Calculated properties

* I4/mmm Ba4As2O(001) on Pnma Sb2S3(100): r2SCAN+rVV10 interfacial work of separation 0.818 J/m^2, shortest nearest-neighbor distance across the interface 2.57 angstrom, potential step due to the interface dipole -1.23 eV